First-principles data

Task: estimate the r2SCAN result for a stack of monoclinic HfO2(010) between TiN(001) electrodes with 7.5 more O per nm² (IF2) (remark: one small model of the interface).
Answer: area-normalized count of Ti–O bonds linking electrode and oxide 22.5 per nm² and mean Ti-O bond length across the electrode/oxide interface 1.97 Å